amorphous In-Ga mixed oxide with a molar In-to-Ga ratio of 2:1, In atom (bonded to 6 O; to 5 O without the defect; 2.61 Å from the defect) at interstitial H (charge -1; as a hydroxyl; nearest metals In at 2.4 Å, In at 2.5 Å, In at 2.5 Å, In at 2.6 Å and Ga at 3.0 Å) by HSE06 on r2SCAN geometries (remark: such values missed their lab check, which had only other elements; a learned potential made the glass; metals trap two of the electrons, and in HSE06 such forms are almost never as stable as charge +1; includes a lasting rearrangement of the glass) -> quadrupole coupling C_Q of ¹¹⁵In -227 MHz
elementary step HCHO* ⟶ HCO* + H* on a Ru(0001) surface precovered with 4-isopropyltoluene at 0.6 nm⁻², 1.59 nm² cell, cymene: p-cymene by harmonic transition-state theory on optB88-vdW//rev-vdW-DF2 (remark: the same calculation in rev-vdW-DF2 missed its lab check on clean surfaces' barriers; an adsorbed state may be short-lived) -> log10 of the backward rate constant in s⁻¹ (300 °C, per site at unit coverages) 9.0
the gas-phase protolysis WCl3F2 + HF → WCl2F3 + HCl by transition-state theory with Eckart tunneling on PBE0-D3(BJ)//ωB97X-D3(BJ) (remark: the same calculation in ωB97M-V missed its lab check on rates; overstated, as the saddle lies below the reactants; strong spin-orbit coupling is left out) -> log10 of the rate constant in cm³ molecule⁻¹ s⁻¹ (100 °C, high-pressure limit) -11.0, log10 of the rate constant in cm³ molecule⁻¹ s⁻¹ (200 °C, high-pressure limit) -11.5, log10 of the rate constant in cm³ molecule⁻¹ s⁻¹ (300 °C, high-pressure limit) -11.8, log10 of the rate constant in cm³ molecule⁻¹ s⁻¹ (400 °C, high-pressure limit) -11.9
six-coordinate site of α-AlF3(01-12), reaction Al* + 3 F* + 2 HCOOH(g) → Al vacancy + AlF(HCOO)2(g) + 2 HF(g) at a top Al atom (originally bonded to 6 F), in-plane supercell area: 1.92 nm2 by ωB97M-V//r2SCAN+rVV10 (remark: r2SCAN+rVV10 missed its lab check on which materials etch) -> overall reaction energy per atom removed 5.31 eV
hydroxylated (0001) slab of hexagonal La2O3 (OH coverage: 10.0 nm⁻²), surface O atom (bonded to 2 La, and to Si of the adsorbate; 0.1 Å above the adsorbate-free surface's top heavy atom) beside reacted SiHCl3 (split into Cl2HSi (on O) and Cl (on La)), θ = 0.83 nm⁻² by PBEsol ΔSCF on r2SCAN+rVV10 geometries (remark: its lab check passed, but had no case like this; one of several forms of this termination; the surface is metastable, as it has a lower form; other products may be lower; a little less sure, as it converged slowly) -> core-level O 1s binding energy (from the vacuum level of the adsorbate-free surface, calibrated to one measured line) 534.57 eV
aqueous deprotonation with ligand loss [Cd(C2H3O2)(H2O)5]⁺ → [Cd(C2H3O2)(OH)(H2O)3] + H2O + H⁺, ligand, in any protonation state: acetate by r2SCAN-D4/SMD//B3LYP-D4 with 12 explicit outer waters (remark: the same calculation in ωB97M-V/SMD missed its lab check; the method's mean absolute error on like measurements is 2.6 log units) -> pKa at 25 °C 6.9
the reaction Ir(C2H4)2(Cp)* → Ir(C2H4)(Cp)* + C2H4* on Ir(211) precovered with 5.5 H per nm², 1.82 nm² cell by rev-vdW-DF2 (remark: this method missed its lab check on clean surfaces' barriers; an adsorbate's ring lies on the surface, and has nearly left its metal) -> activation barrier from the adsorbed reactant 0.37 eV
4H-SiC (P63mc), Ru at the Si position (Ru_Si), 4H polytype, charge -1, spin 1/2, on the hexagonal site of Si, about Cs symmetry, nucleus: Si with 4 C at 1.85 to 1.90 Å, 3.09 Å from the atom with the most spin, mean of 2 alike by HSE06 -> net spin on the atom (in its Voronoi cell) 0.037 electrons, net s spin on the atom (in its PAW sphere) 0.002 electrons, net p spin on the atom (in its PAW sphere) 0.002 electrons, net d spin on the atom (in its PAW sphere) 0.009 electrons
fifth intermediate in the aqueous oxidation of the Ge-Si bond of Ge(OH)3-SiH3 (a cluster model of SiGe) by peracetic acid with HF, 3 further explicit waters, etchant at 1 mol/L, its parts already together, multistep oxidation; at this point: with the bond broken and nothing in its place by B3LYP-D4/C-PCM -> Ge-Si distance (bond to the leaving group) 6.322 Å
CrF3(01-12) at its fivefold site, top Cr atom (originally bonded to 5 F) carrying 1 Cl (the surface has 1 F fewer), in-plane supercell area: 1.27 nm2 by r2SCAN+rVV10 (remark: a state may be metastable) -> Bader charge of the Cr atom 2.02 e, outward displacement of the Cr atom 0.07 Å, length of the Cr atom's shortest bond to the surface 1.89 Å, number of the Cr atom's remaining bonds to the surface 5
amorphous Ru30Al45C25, melt-quenched by r2SCAN on PBEsol geometries (remark: some light atoms bonded to each other; not fully relaxed; a learned potential made the glass) -> density of states at the Fermi level 0.30 states/(eV atom)
non-crystalline In2O3, random O atom, undefected by r2SCAN with a full core hole (remark: such values missed their lab check; a learned potential made the glass) -> onset of the O K-edge absorption (where the cross-section reaches 0.25 Mb, with 1 eV broadening, calibrated to ZnO's measured peak, mean over 56 sites) 531.54 eV, onset of the O K-edge absorption (where the cross-section reaches 0.25 Mb, with 1 eV broadening, calibrated to ZnO's measured peak, lowest of 56 sites) 531.03 eV, onset of the O K-edge absorption (where the cross-section reaches 0.25 Mb, with 1 eV broadening, calibrated to ZnO's measured peak, highest of 56 sites) 532.16 eV, scatter (1σ) of the onset of the O K-edge absorption (over 56 sites) 0.29 eV, onset of the O K-edge absorption (where the cross-section reaches 0.25 Mb, with 1 eV broadening, calibrated to ZnO's measured peak, mean over the 19 sites where it's bonded to 3 In) 531.30 eV, onset of the O K-edge absorption (where the cross-section reaches 0.25 Mb, with 1 eV broadening, calibrated to ZnO's measured peak, mean over the 37 sites where it's bonded to 4 In) 531.66 eV
α-cristobalite SiO2(101) slab bearing 4.9 single silanols (≡Si-OH) per square nanometer of surface, band of the Zr-Cl stretch of Cl bonded to Zr (one mode per cell) at the reacting site after the step Hf-O-H* + ZrCl4 → Hf-O-ZrCl3* + HCl (earlier: HfCl4 binds at O-H and loses Cl as HCl, then H2O replaces the grafted group's Cl with OH, releasing HCl (three times)), slab model with a cell area of 1.6 nm² by PBEsol (remark: not checked against measurements; the product may have lower forms; less sure, as it couples to atoms that were held; rough, from few k-points) -> infrared intensity (per cell, summed over both in-plane directions) 74 km/mol
corundum (Al2O3), Hg at the Al position (Hg_Al), charge +2, spin 1/2, about C1 symmetry, nucleus: O with 3 Al at 1.87 to 2.04 Å and 1 Hg at 2.18 Å, with the most spin by HSE06 -> net p spin on the atom (in its PAW sphere) 0.286 electrons
amorphous Ga-Zn mixed oxide with a molar Ga-to-Zn ratio of 5:1, O atom (bonded to 3 Ga; 3.09 Å from the defect) at an O vacancy (charge 0; the missing O was bonded to 2 Ga and 1 Zn; nearest metals Ga at 1.6 Å, Ga at 1.6 Å, Zn at 2.3 Å, Ga at 2.9 Å and Ga at 3.2 Å) by r2SCAN (remark: such values missed their lab check; a learned potential made the glass) -> quadrupole coupling C_Q of ¹⁷O 5.44 MHz, field-gradient asymmetry η 0.73
non-crystalline Mo36Si24C40, generated by melt quenching by PBEsol (remark: some light atoms bonded to each other; a learned potential made the glass) -> density 6.42 g/cm³